When Mg$_{2}$PdH$_{4}$ (I4/mmm) is calculated with r²SCAN, the density is 4.143 g/cm³, the mean distance to the nearest neighbour is 1.829 Å, the lattice constant a is 3.131 Å, the lattice constant c is 13.01 Å and the mean distance from the Mg site to its 8 nearest neighbours is 2.118 Å.
We ran r²SCAN on Mg$_{2}$BiN$_{3}$ (Cmc2$_{1}$) and found that its density is 5.753 g/cm³, its mean distance to the nearest neighbour is 2.088 Å, its lattice constant a is 10.45 Å, its lattice constant b is 5.988 Å, its lattice constant c is 5.530 Å and its mean distance from Bi to its 4 nearest neighbours is 2.128 Å.
When In$_{3}$AlAs$_{2}$P$_{2}$ (Cmm2) is calculated with HSE06, the density is 4.737 g/cm³, the mean distance to the nearest neighbour is 2.483 Å, the lattice constant a is 8.315 Å, the lattice constant b is 8.344 Å, the lattice constant c is 5.893 Å and the mean distance from P to its 4 nearest neighbours is 2.525 Å.
We ran r²SCAN on RuAl$_{5}$ (P$\bar{3}$m1) and found that its density is 4.247 g/cm³, its mean distance to the nearest neighbour is 2.689 Å, its lattice constant a is 2.848 Å, its lattice constant c is 13.14 Å and its mean distance from the Ru site to its 12 nearest neighbours is 2.693 Å.
We ran r²SCAN on Sn (C2/m) and found that its density is 5.354 g/cm³, its mean distance to the nearest neighbour is 2.830 Å, its lattice constant a is 16.66 Å, its lattice constant b is 4.660 Å, its lattice constant c is 7.644 Å and its β of the conventional cell is 96.84 °. In the lab, Sn (body-centred tetragonal, I41/amd) shows a density of 7.28 g/cm³.
We ran r²SCAN on AlW$_{4}$ (I4/m) and found that its density is 16.18 g/cm³, its mean distance to the nearest neighbour is 2.686 Å, its lattice constant a is 7.015 Å, its lattice constant c is 3.180 Å and its mean distance from the Al site to its 8 nearest neighbours is 2.778 Å.
When ordered Ta$_{1.75}$Nb$_{0.25}$Mo (I4/mmm) is calculated with r²SCAN, the density is 14.10 g/cm³, the mean distance to the nearest neighbour is 2.786 Å, the lattice constant a is 4.575 Å, the lattice constant c is 19.62 Å, the mean distance from Ta to its 8 nearest neighbours is 2.830 Å and the mean distance from Nb to its 8 nearest neighbours is 2.805 Å.
When HfTi2Zn (P4/mmm) is calculated with PBEsol, the density is 8.227 g/cm³, the mean distance to the nearest neighbour is 2.790 Å, the lattice constant a is 3.018 Å, the lattice constant c is 7.527 Å and the mean distance from the Zn site to its 12 nearest neighbours is 2.827 Å.
When Al$_{3}$N$_{2}$As (P3m1) is calculated with r²SCAN, the density is 3.721 g/cm³, the mean distance to the nearest neighbour is 1.979 Å, the lattice constant a is 3.317 Å, the lattice constant c is 8.612 Å and the mean distance from the Al site to its first shell of neighbours is 1.966 Å.
When GaScIn$_{2}$N$_{4}$ (Cmmm) is calculated with HSE06, the density is 7.247 g/cm³, the mean distance to the nearest neighbour is 2.198 Å, the lattice constant a is 6.383 Å, the lattice constant b is 8.937 Å, the lattice constant c is 3.216 Å and the mean distance from the Ga site to its 6 nearest neighbours is 2.220 Å.
When Cu$_{2}$MnZrO$_{4}$ (Amm2) is calculated with PBEsol, the density is 5.601 g/cm³, the mean distance to the nearest neighbour is 2.005 Å, the lattice constant a is 6.825 Å, the lattice constant b is 6.819 Å, the lattice constant c is 8.594 Å and the mean distance from the O site to its 4 nearest neighbours is 2.016 Å.
When NiSiGe (F-43m) is calculated with r²SCAN, the density is 6.226 g/cm³, the mean distance to the nearest neighbour is 2.399 Å, the lattice constant a is 5.540 Å and the mean distance from the Si site to its 4 nearest neighbours is 2.399 Å.
We ran PBEsol on ordered KTe$_{0.5}$S$_{1.5}$ (Cc) and found that its density is 2.779 g/cm³, its mean distance to the nearest neighbour is 2.630 Å, its lattice constant a is 7.487 Å, its lattice constant b is 13.07 Å, its lattice constant c is 7.719 Å and its β of the conventional cell is 107.2 °.
When Fe$_{3}$Cu$_{4}$Ga (P4/mmm) is calculated with r²SCAN, the density is 8.477 g/cm³, the mean distance to the nearest neighbour is 2.541 Å, the lattice constant a is 3.593 Å, the lattice constant c is 7.456 Å and the mean distance from the Cu site to its 14 nearest neighbours is 2.719 Å.
We ran PBEsol on Gd2Ru3Pt (R-3m) and found that its density is 12.79 g/cm³, its mean distance to the nearest neighbour is 2.776 Å, its lattice constant a is 5.209 Å, its lattice constant c is 13.47 Å and its mean distance from the Gd site to its 16 nearest neighbours is 3.147 Å.
We ran r²SCAN on TiCoGe (P6$_{3}$/mmc) (remark: doubtful: a missing or small moment may come from starting with too little spin, or none) and found that its density is 7.524 g/cm³, its mean distance to the nearest neighbour is 2.483 Å, its lattice constant a is 4.125 Å, its lattice constant c is 5.375 Å and its mean distance from the Ti site to its 14 nearest neighbours is 2.728 Å.
When SrIrO$_{6}$I (P312) is calculated with HSE06, the density is 6.561 g/cm³, the mean distance to the nearest neighbour is 1.989 Å, the lattice constant a is 5.234 Å, the lattice constant c is 5.363 Å and the mean distance from the Ir site to its 6 nearest neighbours is 2.033 Å.
When TiMo$_{2}$Cu (F$\bar{4}$3m) is calculated with r²SCAN, the density is 8.498 g/cm³, the mean distance to the nearest neighbour is 2.680 Å, the lattice constant a is 6.189 Å and the mean distance from the Cu site to its 8 nearest neighbours is 2.680 Å.
When LuAlCO (P63mc) is calculated with r²SCAN, the density is 7.516 g/cm³, the mean distance to the nearest neighbour is 1.982 Å, the lattice constant a is 3.362 Å, the lattice constant c is 10.38 Å and the mean distance from the Lu site to its 6 nearest neighbours is 2.349 Å.
When BSH (P2$_{1}$/m) is calculated with HSE06+D3, the density is 1.756 g/cm³, the mean distance to the nearest neighbour is 1.435 Å, the lattice constant a is 4.977 Å, the lattice constant b is 3.041 Å, the lattice constant c is 5.856 Å and the β of the conventional cell is 110.5 °.
When La2ScRhZn2 (I4/mmm) is calculated with r²SCAN, the density is 6.777 g/cm³, the mean distance to the nearest neighbour is 3.042 Å, the lattice constant a is 5.050 Å, the lattice constant c is 21.38 Å, the mean distance from Sc to its 8 nearest neighbours is 3.018 Å and the mean distance from La to its 8 nearest neighbours is 3.133 Å.
When VTe2 (P63mc) is calculated with rVV10, the density is 6.309 g/cm³, the mean distance to the nearest neighbour is 2.741 Å, the lattice constant a is 3.728 Å, the lattice constant c is 13.39 Å and the mean distance from the V site to its 6 nearest neighbours is 2.742 Å.
When YScGa$_{2}$N$_{4}$ (P4/mmm) is calculated with r²SCAN, the density is 5.900 g/cm³, the mean distance to the nearest neighbour is 2.261 Å, the lattice constant a is 4.528 Å, the lattice constant c is 4.522 Å and the mean distance from the Ga site to its 6 nearest neighbours is 2.263 Å.
When ZrTiCl4F2 (I4/mmm) is calculated with r²SCAN, the density is 2.652 g/cm³, the mean distance to the nearest neighbour is 2.245 Å, the lattice constant a is 7.025 Å, the lattice constant c is 8.092 Å, the mean distance from F to its 2 nearest neighbours is 2.023 Å and the mean distance from Cl to its 2 nearest neighbours is 2.484 Å.
When ZrNbSi$_{2}$O$_{7}$ (C2) is calculated with r²SCAN, the density is 4.453 g/cm³ and the mean distance to the nearest neighbour is 1.712 Å.
We ran r²SCAN on HfZr$_{2}$GeC$_{4}$ (P3m1) and found that its density is 6.531 g/cm³, its mean distance to the nearest neighbour is 2.115 Å, its lattice constant a is 3.505 Å, its lattice constant c is 11.51 Å and its mean distance from the Ge site to its 4 nearest neighbours is 2.092 Å.
When BaAu$_{2}$ZnGa (I$\bar{4}$m2) is calculated with r²SCAN, the density is 9.625 g/cm³, the mean distance to the nearest neighbour is 2.807 Å, the lattice constant a is 4.539 Å, the lattice constant c is 11.16 Å and the mean distance from the Ba site to its 16 nearest neighbours is 3.563 Å.
We ran r²SCAN on Sn3Ge3Pb2 (R3m) and found that its density is 6.402 g/cm³, its mean distance to the nearest neighbour is 2.656 Å, its lattice constant a is 4.489 Å, its lattice constant c is 44.08 Å and its mean distance from the Pb site to its 4 nearest neighbours is 2.796 Å.
When NiCoO$_{2}$ (R$\bar{3}$m) is calculated with r²SCAN, the density is 6.598 g/cm³, the mean distance to the nearest neighbour is 1.829 Å, the lattice constant a is 2.790 Å, the lattice constant c is 16.75 Å and the mean distance from the Ni site to its 2 nearest neighbours is 1.810 Å.
We ran HSE06 on LuCuS2 (P3m1) and found that its density is 6.313 g/cm³, its mean distance to the nearest neighbour is 2.404 Å, its lattice constant a is 3.869 Å, its lattice constant c is 6.139 Å and its mean distance from the Lu site to its 6 nearest neighbours is 2.692 Å.
When Li$_{5}$Cu$_{3}$ (P4/mmm) is calculated with r²SCAN, the density is 3.354 g/cm³, the mean distance to the nearest neighbour is 2.612 Å, the lattice constant a is 2.648 Å, the lattice constant c is 15.91 Å and the mean distance from the Li site to its 12 nearest neighbours is 2.758 Å.
We ran r²SCAN on Cd4ZnGa (P4/mmm) and found that its density is 8.079 g/cm³, its mean distance to the nearest neighbour is 2.979 Å, its lattice constant a is 3.054 Å, its lattice constant c is 12.89 Å and its mean distance from the Cd site to its first shell of neighbours is 3.100 Å.